Computed values

| Formula | Space group | Functional | Result |
|---|---|---|---|
| CaSe | P63/mmc | DFT (PBEsol) | V/N 26 A^3/atom |
| C$_{4}$HN$_{5}$ | #14 | r2SCAN+D3(BJ)-ATM | electron effective mass 2.58 mₑ |